ordered SnS0.5Se0.5 in Pmc21 by DFT (LDA) → bulk modulus B 41 GPa